[PBEsol] SnCaAs₂O₈ (C2/m): effective mass of electrons = 0.43 m0
[LDA] TaIrCo4 (F-43m), -0.75% biaxial strain in the (001) plane: DOS near EF (about ±0.2 eV) = 1.754 states/eV per atom, degree of spin polarisation around EF = -47.92 %, maximum local spin moment = 0.784 Bohr magnetons
[LDA+SOC] FeScBC (P4/nmm): net magnetic moment μ = 0.40 μ_B/atom
[MACE-MPA-0 (machine-learned potential)] PtCoAl (P63/mmc): incompressibility = 218 GPa
[PBEsol] Ni2Ge (P-62m): DOS near EF (about ±0.2 eV) = 0.352 states/eV per atom, structural energy difference relative to the Pnma form = 6.12 meV atom⁻¹
[LDA] Ni₇Ge₂Si₂ (P3m1): DOS near EF (about ±0.4 eV) = 0.520 states/eV per atom
[LDA] AgH₂OCl (Pmma): effective mass of electrons = 0.36 m0
[SCAN0] AlAgMg₂S₄ (I4̄): calculated band-gap energy = 4.47 eV